DFT results

Compound  Symmetry  Case  Theory  Density of states within about 0.2 eV of the Fermi level [states/eV per atom]  Mean Fermi velocity [10⁵ m/s]  Drude plasma energy (mean over directions) [eV]  Resistivity times mean free path, ρλ (mean over directions) [10⁻¹⁶ Ω m²]
orthorhombic YZrCu2  No. 38  on the lattice of YZrPd2  GGA-PBEsol  1.062  2.001  2.777  16.55